Computed values

G0W0 from r²SCAN run on SrCaZr2O6 in Pmc21 finished: G0W0-corrected r2SCAN minimum direct band gap = 6.13 eV, direct QP gap minus fundamental QP gap (G_0W_0 from r2SCAN) = 0.04 eV
G0W0 from r²SCAN run on PdBrF in P3m1 finished: G0W0-corrected r2SCAN minimum direct band gap = 2.41 eV, direct QP gap minus fundamental QP gap (G_0W_0 from r2SCAN) = 0.07 eV
G0W0 from r²SCAN run on CaIn3P3 in P3m1, start: r²SCAN finished: G0W0-corrected r2SCAN minimum direct band gap = 1.32 eV, direct QP gap minus fundamental QP gap (G_0W_0 from r2SCAN) = 0.00 eV
G0W0 from r²SCAN run on NbOBr2 (niobium oxide dibromide) in No. 5, start: r²SCAN finished: G0W0-corrected r2SCAN minimum direct band gap = 2.23 eV, direct QP gap minus fundamental QP gap (G_0W_0 from r2SCAN) = 0.13 eV
G0W0 from r²SCAN run on antiperovskite Ca3NSb, start: r²SCAN finished: G0W0-corrected r2SCAN minimum direct band gap = 1.49 eV, direct QP gap minus fundamental QP gap (G_0W_0 from r2SCAN) = 0.00 eV
G0W0 from r²SCAN run on Na2O20PSi2Sr2Ti4V in No. 5 finished: G0W0-corrected r2SCAN minimum direct band gap = 5.27 eV, direct QP gap minus fundamental QP gap (G_0W_0 from r2SCAN) = 0.11 eV
G0W0 from r²SCAN run on CdGeP2S6 in No. 146 finished: G0W0-corrected r2SCAN minimum direct band gap = 3.33 eV, direct QP gap minus fundamental QP gap (G_0W_0 from r2SCAN) = 0.35 eV
G0W0 from r²SCAN run on K2NiS2 in Immm, start: r²SCAN finished: G0W0-corrected r2SCAN minimum direct band gap = 2.31 eV, direct QP gap minus fundamental QP gap (G_0W_0 from r2SCAN) = 0.36 eV
G0W0 from r²SCAN run on irarsite (AsIrS) in No. 198, start: r²SCAN finished: G0W0-corrected r2SCAN minimum direct band gap = 2.86 eV, direct QP gap minus fundamental QP gap (G_0W_0 from r2SCAN) = 0.61 eV
G0W0 from r²SCAN run on MgN2Zr in No. 166, start: r²SCAN finished: G0W0-corrected r2SCAN minimum direct band gap = 3.22 eV, direct QP gap minus fundamental QP gap (G_0W_0 from r2SCAN) = 1.08 eV
G0W0 from r²SCAN run on PbFCl-type barium fluoroiodide finished: G0W0-corrected r2SCAN minimum direct band gap = 6.45 eV, direct QP gap minus fundamental QP gap (G_0W_0 from r2SCAN) = 0.00 eV
G0W0 from r²SCAN run on ZnCl2 in I-42d finished: G0W0-corrected r2SCAN minimum direct band gap = 7.05 eV, direct QP gap minus fundamental QP gap (G_0W_0 from r2SCAN) = 0.00 eV